First-principles data

BaLaPd2As2 (No. 164), neutral palladium on the arsenic site, 24-site supercell
functional: r²SCAN
DOS within ~0.4 eV of E_F: 0.380 states/eV per atom

ZrNbTe4 (No. 164), chromium substitutional on niobium, 1 out of 4
functional: r2SCAN+rVV10
DOS within ~0.4 eV of E_F: 0.339 states/eV per atom
spin polarization around the Fermi energy: 17.58 %
M_tot per cell: 4.905 μB
largest local magnetic moment (spin contribution): 3.223 μB